First-principles data

r2SCAN gives KCo2Al9 (P6/mmm) (elements: metals) an energy of the cheapest swap of two unlike atoms of 3.21 eV.
r2SCAN predicts that Ni7Cu4Si (Pmmm) (remark: the magnetic order is undecided) has a magnetic moment of 0.2 μB per atom.
r²SCAN+U predicts that Y3MoO7 (C2221) has a calculated least direct gap of 1.12 eV.
HSE06 gives Ca2Sc2O5 (Cmcm) a calculated least direct gap of 5.07 eV.
r2SCAN gives a (130) slab of TiNbGaGe3 (C2) a surface energy of 1.5 J/m².
r²SCAN+rVV10 predicts that Ti2SnO6 (I41/amd) has a density of 4.73 g/cm³, an energy above competing phases of 66 meV/atom and a cohesive energy of 6.22 eV/atom.
an optimally tuned hybrid with spin-orbit coupling predicts that AgHg2BS4 (Pmn21) has a calculated band gap of 1.8 eV.
r2SCAN predicts that Zr2Au2C (P-3m1) has a volume of 18 Å³ per atom.
r²SCAN+rVV10 predicts that ScVO4 (C2/c) has a formation energy of -3.2 eV per atom.
r²SCAN+rVV10 gives Ga4Se3S (P63mc) a shear modulus of 20 GPa and a Young's modulus of 51 GPa.
r²SCAN+rVV10 predicts that the (110) surface of Cs2PdTe2 (Immm) has a surface energy of 0.3 J/m².
r²SCAN+rVV10 gives Ir2Te3Se3 (Pmn21) (spin-unpolarized) a density of 9.04 g/cm³ and a cohesive energy of 4.13 eV/atom.
r²SCAN+rVV10 gives Ba2MgTeS2 (Pnma) a magnetic moment of 0.0 μB per atom.
r2SCAN gives the (331) surface of C15 ZrZn2 (Fd-3m) a surface energy of 1.8 J/m².
HSE06 gives RbNaAl2Se4 (C2) a calculated band gap of 3.5 eV.
the study of adsorption in HSE06+D4 (starting from r²SCAN's structures) predicts that a (100) slab of MgZnSnIrSbO8 (P21) (slab: large) has an adsorption energy of OH by HSE06+D4 of 1.34 eV.